First-principles data

- CoPd$_{3}$Ni$_{4}$ [C2/m, no. 12], Fe at the Co position, 1 in 4: HSE06 (remark: doubtful: the cells may be in different spin or electronic states, so their differences needn't come from the stated change) mean density of states in a window of roughly ±0.4 eV centred on E$_{F}$ 0.311 states/eV per atom, spin polarisation near the Fermi level -31.77 %, total spin magnetic moment of the cell 28.17 μ_B
- Sc$_{5}$CuZn$_{4}$ [P4/mmm, no. 123], neutral Cu-on-Sc antisite (site 3 of 3), 40-atom cell: r2SCAN+rVV10 mean density of states in a window of roughly ±0.4 eV centred on E$_{F}$ 0.705 states/eV per atom
- AgCu$_{4}$F$_{8}$ [C2/m, no. 12], neutral Ag-on-Cu antisite (site 1 of 2), 26-atom cell: HSE06 (remark: doubtful: the average over energy may be far from the value at the Fermi level itself, and can even change the other way) mean density of states in a window of roughly ±0.4 eV centred on E$_{F}$ 0.200 states/eV per atom, spin polarisation near the Fermi level -100 %
- Co6PdNi [P3m1]: optB88-vdW mean density of states in a window of roughly ±0.4 eV centred on E$_{F}$ 1.078 states/eV per atom, spin polarisation near the Fermi level -60.02 %, largest local magnetic moment (spin contribution) 1.741 μ_B
- HfNbNiGe$_{2}$ [C2/m, no. 12], Pt at the Ni position, 1 in 6: r2SCAN+rVV10 mean density of states in a window of roughly ±0.4 eV centred on E$_{F}$ 0.464 states/eV per atom
- HfPtSe$_{2}$Te$_{2}$ [P-3m1, no. 164], neutral Se-on-Te antisite, 24-atom cell: HSE06 mean density of states in a window of roughly ±0.4 eV centred on E$_{F}$ 0.098 states/eV per atom
- cadmium oxide (CdO) [Fm-3m, no. 225], Bi at the Cd position, 1 in 16: optB86b-vdW mean density of states in a window of roughly ±0.4 eV centred on E$_{F}$ 0.049 states/eV per atom
- Pt$_{2}$CuAl [P4/mmm, no. 123], Si at the Al position, 25% Si: LDA mean density of states in a window of roughly ±0.4 eV centred on E$_{F}$ 0.224 states/eV per atom
- ZrV$_{2}$Ga$_{4}$ [I4/mmm, no. 139]: PBEsol mean density of states in a window of roughly ±0.4 eV centred on E$_{F}$ 0.481 states/eV per atom
- HfZrWIr [F-43m, no. 216]: r2SCAN mean density of states in a window of roughly ±0.4 eV centred on E$_{F}$ 0.799 states/eV per atom
- LaRu2In2B [P4/mmm]: PBEsol mean density of states in a window of roughly ±0.4 eV centred on E$_{F}$ 0.447 states/eV per atom
- Bi2O2Te [I4/mmm], Gd substituting for Bi, 1 in 10: HSE06 mean density of states in a window of roughly ±0.4 eV centred on E$_{F}$ 0.011 states/eV per atom, total spin magnetic moment of the cell 7 μ_B, largest local magnetic moment (spin contribution) 6.950 μ_B
- Nb$_{2}$CN [Cmc2$_{1}$, no. 36], neutral C-on-N antisite, 32-atom cell: LDA mean density of states in a window of roughly ±0.4 eV centred on E$_{F}$ 0.569 states/eV per atom
- La$_{8}$Ir$_{3}$PdAu$_{4}$ [R-3m, no. 166], neutral La vacancy (next to 3 Au, 2 Ir and 1 Pd), 32-atom cell: HSE06 mean density of states in a window of roughly ±0.4 eV centred on E$_{F}$ 0.531 states/eV per atom
- ε-iron, substitutional Ti impurity, 1 in 36: PBEsol (remark: doubtful) mean density of states in a window of roughly ±0.4 eV centred on E$_{F}$ 1.262 states/eV per atom, spin polarisation near the Fermi level -0.98 %, largest local magnetic moment (spin contribution) 0.838 μ_B
- CaY$_{2}$Al$_{9}$ [R-3m, no. 166]: vdW-DF2 mean density of states in a window of roughly ±0.4 eV centred on E$_{F}$ 0.467 states/eV per atom
- ZrMoS$_{2}$Te$_{2}$ [P3m1, no. 156], In at the Mo position, 1 in 4: SCAN+rVV10 mean density of states in a window of roughly ±0.4 eV centred on E$_{F}$ 0.507 states/eV per atom
- MnPd$_{3}$ [P6$_{3}$/mmc, no. 194], neutral Mn vacancy, 24-atom cell: HSE06 mean density of states in a window of roughly ±0.4 eV centred on E$_{F}$ 0.493 states/eV per atom, spin polarisation near the Fermi level -56.28 %, total spin magnetic moment of the cell 27.16 μ_B, largest local magnetic moment (spin contribution) 4.475 μ_B
- Pd2AgSe4 [I41/amd]: rev-vdW-DF2 mean density of states in a window of roughly ±0.4 eV centred on E$_{F}$ 0.470 states/eV per atom
- Sr$_{2}$Ni$_{4}$SnAs$_{3}$ [P-4m2, no. 115]: r2SCAN mean density of states in a window of roughly ±0.4 eV centred on E$_{F}$ 0.609 states/eV per atom
- Au$_{2}$In$_{3}$ [P-3m1, no. 164], Ag at the Au position, 8.33% Ag: r2SCAN+SOC (remark: doubtful) mean density of states in a window of roughly ±0.4 eV centred on E$_{F}$ 0.370 states/eV per atom
- Ta$_{3}$Ti$_{2}$C$_{5}$ [R-3m, no. 166], neutral C vacancy (next to 3 Ta and 3 Ti), 40-atom cell: HSE06 mean density of states in a window of roughly ±0.4 eV centred on E$_{F}$ 0.229 states/eV per atom
- AgSn2 [I4/mmm], Ga substituting for Sn, 1 in 18: HSE06 mean density of states in a window of roughly ±0.4 eV centred on E$_{F}$ 0.356 states/eV per atom
- Ni$_{3}$Ga$_{7}$ [Im-3m, no. 229], Fe at the Ni position, 1 in 12: HSE12s mean density of states in a window of roughly ±0.4 eV centred on E$_{F}$ 0.236 states/eV per atom